Simulation summary

## bare W(110), MoCl5 adsorbed on a full inhibitor layer of butylamine (bound by BuNH2 → C4H10N* + ½ H2; 6.1 per nm²), 1.48 nm² cell, gas at 10 Pa
transition-state theory on optB88-vdW//r2SCAN+rVV10 results
remark: not checked against measurements; each molecule is taken to wait as the bound ion; the adsorbed precursor is ionized, so this holds only at about one per cell; with estimated vibrations
common logarithm of the fraction of sites occupied by the intact molecule at equilibrium at 400 °C, disregarding reactions: -2.4

## InGaZnO4 (R3m) with F on 6.25% of the O sites (3.1×10²¹ cm⁻³), crystal with Ga and Zn in separate layers, periodic array of neutral dopants, site beside 1 Ga and 3 Zn, at the undoped r2SCAN lattice, site symmetry 3m, no spin-orbit coupling
TASK on r2SCAN geometries results
remark: not checked against measurements; another form is close in energy, and other methods may prefer it
n/N_D: 1